[DFT (r2SCAN)] Sr2ScGaO5 [Ima2]: second-order elastic constant C44 = 67.6 GPa, second-order elastic constant C55 = 51.5 GPa, second-order elastic constant C66 = 65.2 GPa
[DFT (r2SCAN)] Lu3AlO6 [Cmc2_1]: second-order elastic constant C11 = 303 GPa, second-order elastic constant C12 = 86.3 GPa, second-order elastic constant C13 = 100 GPa, second-order elastic constant C22 = 277 GPa, second-order elastic constant C23 = 101 GPa, second-order elastic constant C33 = 343 GPa